Simulation summary

We ran LAK on r2SCAN geometries on a Ga atom (bonded to 5 O; 2.38 Å from the defect) at interstitial H (charge +1; as a hydroxyl; nearest metals Ga at 2.4 Å, Ga at 2.4 Å, Ga at 2.8 Å, Ga at 3.0 Å and Ga at 3.3 Å) in non-crystalline Ga$_2$O$_3$ (remark: such values missed their lab check; a learned potential made the glass) and found that its ⁷¹Ga C_Q is -22.3 MHz.

When a Ga atom (bonded to 4 O; 2.67 Å from the defect) at interstitial H (charge -1; as a hydroxyl; nearest metals Ga at 2.5 Å, Zn at 2.5 Å, Ga at 2.5 Å, Ga at 2.5 Å and Ga at 2.7 Å) in amorphous oxide with a metal composition of In:Ga:Zn = 1:4:1 is calculated with HSE06 on r2SCAN geometries (remark: such values missed their lab check; a learned potential made the glass; metals trap two of the electrons, and in HSE06 such forms are almost never as stable as charge +1; includes a lasting rearrangement of the glass), the ⁷¹Ga C_Q is 16.8 MHz.

We ran HSE06 on r2SCAN geometries on a Ga atom (bonded to 4 O at 1.82 to 1.99 Å) in a-GaZnO (Ga:Zn = 2:1) (defect-free, melt-quenched sample 4) (remark: such values missed their lab check; a learned potential made the glass) and found that its ⁷¹Ga C_Q is 26.5 MHz.

When a Ga atom (bonded to 5 O; 3.27 Å from the defect) at an O vacancy holding two H (charge 0; as two H on metals; the missing O was bonded to 3 Ga; nearest metals Ga at 1.9 Å, Ga at 2.1 Å, Ga at 2.6 Å, Ga at 3.0 Å and Ga at 3.4 Å) in amorphous Ga-Zn oxide (Ga:Zn = 5:1) is calculated with HSE06 on r2SCAN geometries (remark: such values missed their lab check; a learned potential made the glass), the ⁷¹Ga C_Q is -17.4 MHz.

When a Ga atom (bonded to 5 O; 3.63 Å from the defect) at interstitial H (charge -1; as a hydroxyl; nearest metals In at 2.5 Å, Ga at 2.6 Å, Ga at 2.6 Å, In at 3.0 Å and Ga at 3.2 Å) in amorphous In-Ga oxide (In:Ga = 1:5) is calculated with r2SCAN (remark: such values missed their lab check; a learned potential made the glass; metals trap two of the electrons, and in HSE06 such forms are almost never as stable as charge +1), the ⁷¹Ga C_Q is 25.1 MHz and the η (EFG) is 0.61.

We ran r2SCAN on a Ga atom (bonded to 4 O; 2.42 Å from the defect) at interstitial H (charge +1; as a hydroxyl; nearest metals Ga at 2.4 Å, Ga at 2.4 Å, Ga at 3.0 Å, Ga at 3.1 Å and In at 3.4 Å) in a-InGaO (In:Ga = 1:2) (remark: such values missed their lab check; a learned potential made the glass) and found that its ⁷¹Ga C_Q is 19.0 MHz and its η (EFG) is 0.26.

When a Ga atom (bonded to 5 O; 1.63 Å from the defect) at an O vacancy (charge +2; the missing O was bonded to 3 Ga; nearest metals Ga at 1.6 Å, Ga at 2.1 Å, Ga at 2.7 Å, Ga at 2.7 Å and In at 3.2 Å) in a-InGaZnO$_4$ model prepared by cooling at 3 K/ps is calculated with HSE06 on r2SCAN geometries (remark: such values missed their lab check; a learned potential made the glass; includes a lasting rearrangement of the glass), the ⁷¹Ga C_Q is -11.0 MHz.

When a Ga atom (bonded to 5 O at 1.84 to 2.00 Å) in a-InGaO (In:Ga = 1:1) (defect-free, melt-quenched sample 5) is calculated with HSE06 on r2SCAN geometries (remark: such values missed their lab check; a learned potential made the glass), the ⁷¹Ga C_Q is 8.1 MHz.

When a Ga atom (bonded to 4 O; 3.34 Å from the defect) at an O vacancy (charge +2; the missing O was bonded to 1 Ga and 2 Zn; nearest metals Zn at 2.1 Å, Zn at 2.1 Å, Ga at 2.5 Å, Zn at 2.9 Å and Zn at 3.3 Å) in amorphous Ga-Zn oxide (Ga:Zn = 1:2) is calculated with HSE06 on r2SCAN geometries (remark: such values missed their lab check; a learned potential made the glass; includes a lasting rearrangement of the glass), the ⁷¹Ga C_Q is 8.5 MHz.

When a Ga atom (bonded to 5 O; 3.94 Å from the defect) at an O vacancy (charge +2; the missing O was bonded to 2 In, 1 Ga and 1 Zn; nearest metals In at 2.0 Å, Zn at 2.0 Å, In at 2.4 Å, Ga at 2.6 Å and Ga at 3.6 Å) in amorphous In-Ga-Zn oxide (In:Ga:Zn = 2:3:1) is calculated with HSE06 on r2SCAN geometries (remark: such values missed their lab check; a learned potential made the glass), the ⁷¹Ga C_Q is -21.0 MHz.

We ran HSE06 on r2SCAN geometries on a Ga atom (bonded to 5 O at 1.95 to 2.02 Å) in a-GaZnO (Ga:Zn = 1:1) (defect-free, melt-quenched sample 5) (remark: such values missed their lab check; a learned potential made the glass) and found that its ⁷¹Ga C_Q is 17.2 MHz.

When a Ga atom (bonded to 5 O; to 4 O without the defect; 3.11 Å from the defect) at interstitial H (charge -1; as a hydroxyl; nearest metals Ga at 2.3 Å, Ga at 2.3 Å, Zn at 2.8 Å, Zn at 3.0 Å and In at 3.0 Å) in amorphous oxide with a metal composition of In:Ga:Zn = 1:2:1 is calculated with HSE06 on r2SCAN geometries (remark: such values missed their lab check; a learned potential made the glass; metals trap two of the electrons, and in HSE06 such forms are almost never as stable as charge +1; includes a lasting rearrangement of the glass), the ⁷¹Ga C_Q is -20.8 MHz.

We ran r2SCAN on a Ga atom (bonded to 4 O; 3.32 Å from the defect) at interstitial H (charge -1; as H on metal; nearest metals Zn at 1.6 Å, Ga at 2.2 Å, Ga at 2.6 Å, Ga at 3.0 Å and Zn at 3.1 Å) in amorphous oxide with a metal composition of In:Ga:Zn = 1:1:4 (remark: such values missed their lab check; a learned potential made the glass; usually not the lowest form at this charge; includes a lasting rearrangement of the glass) and found that its ⁷¹Ga C_Q is 13.9 MHz and its η (EFG) is 0.32.

When a Ga atom (bonded to 4 O and 1 H; to 4 O without the defect; 1.92 Å from the defect) at interstitial H (charge -1; as H on metal; nearest metals Ga at 1.6 Å, Ga at 1.9 Å, Zn at 3.1 Å, In at 3.1 Å and Ga at 3.4 Å) in amorphous oxide with a metal composition of In:Ga:Zn = 2:1:2 is calculated with HSE06 on r2SCAN geometries (remark: such values missed their lab check; a learned potential made the glass; usually not the lowest form at this charge; includes a lasting rearrangement of the glass), the ⁷¹Ga C_Q is -22.0 MHz.

When a Ga atom (bonded to 4 O at 1.80 to 1.90 Å) (the lower in coupling of 2 such) in a-InGaO (In:Ga = 2:1) (defect-free, melt-quenched sample 4) is calculated with HSE06 on r2SCAN geometries (remark: such values missed their lab check; a learned potential made the glass), the ⁷¹Ga C_Q is -19.2 MHz.

We ran r2SCAN on a Ga atom (neighbours O at 1.80, 1.88 and 2.01 Å; H at 1.57 Å; nearest metal In at 3.18 Å; 1.57 Å from the defect) at an O vacancy holding one H (charge -1; as H on metal; the missing O was bonded to 1 In, 1 Ga and 2 Zn; nearest metals Ga at 1.8 Å, Zn at 2.1 Å, In at 2.4 Å, Zn at 2.7 Å and Ga at 3.2 Å) in amorphous oxide with a metal composition of In:Ga:Zn = 3:2:1 (remark: such values missed their lab check; a learned potential made the glass; it may ionize in a larger cell; metals trap two of the electrons, and in HSE06 such forms are almost never as stable as charge +1; the sign means little, as η is near 1) and found that its ⁷¹Ga C_Q is -26.4 MHz and its η (EFG) is 0.92.